Simulation summary

vanadium diantimonide (space group I4/mcm) (lattice fixed to that of TiSb2) was studied in PBE, where its magnetic moment equals 0.08 μB per atom.

AgAuI2 (space group I4/mcm) was studied in LAK (remark: doubtful: it includes the strain energy of another functional's geometry), where its formation energy equals -0.05 eV per atom.

Within HSE06@PBE, Ba2NH (space group R-3m) (+1% biaxial strain in the (0001) plane, other dimensions held) is found to have a computed smallest direct gap of 2.353 eV.

TaRhCoAl (space group P4mm) was studied in MACE-MPA-0 (machine-learned potential), where its lowest optical phonon at the zone centre (negative if imaginary) equals 90.86 cm⁻¹.

KScO2 (space group R-3m) was studied in PBEsol, where its elastic constant C33 equals 205.2 GPa, its elastic constant C44 equals 47.79 GPa, its Poisson's ratio (Hill average) equals 0.240, its longitudinal speed of sound in a polycrystal equals 7.412 km/s, its transverse speed of sound in a polycrystal equals 4.332 km/s and its elastic Debye temperature equals 600.7 K.

Within PBEsol on HSE06 bands + SOC, SrMg2N2 (space group P-3m1) (-0.8% biaxial strain in the (0001) plane) is found to have an electron mobility at 300 K (mean over directions) of 192.6 cm²/(V s), an electron mobility at 300 K (in the strained plane, on average) of 181.6 cm²/(V s) and an electron mobility at 300 K (normal to the strained plane) of 214.7 cm²/(V s).

LuLi (space group Pm-3m) (on the lattice of LuAu) was studied in r2SCAN, where its electron-phonon coupling constant λ equals 0.332 and its electrons' mean free path at 300 K equals 5.674 nm.

Within r2SCAN, In2NSb (space group R3m) is found to have a volume of 24.1 Å³ per atom.

MgCdZnTe3 (space group P3m1) was studied in PET-OMAD-S (machine-learned potential), where its elastic constant C44 equals 12.39 GPa, its Poisson's ratio (Hill average) equals 0.336, its longitudinal speed of sound in a polycrystal equals 3.418 km/s, its transverse speed of sound in a polycrystal equals 1.697 km/s and its elastic Debye temperature equals 178.9 K.

B3N2As (space group I-4m2) was studied in PBEsol, where its shear modulus (Hill average) equals 223.7 GPa, its Young's modulus (Hill average) equals 519.4 GPa, its elastic constant C11 equals 564.9 GPa, its elastic constant C12 equals 59.03 GPa and its elastic constant C13 equals 132.8 GPa.

Within PBE, wurtzite cadmium(II) selenide (space group P6_3mc) is found to have a computed smallest direct gap of 0.523 eV. In experiments on CdSe (P63mc), the band gap is 1.8 eV (0 K).

cassiterite (tin(IV) oxide) was studied in LDA, where its electron effective mass equals 0.19 electron masses. As measured, it has an electron mass of 0.3 m_e (density-of-states).